Q: What does GAM give for rhombohedral potassium iron ruthenium oxide (K2FeRuO6) (space group R-3m)?
A: The net magnetization is 0.4 μB/atom.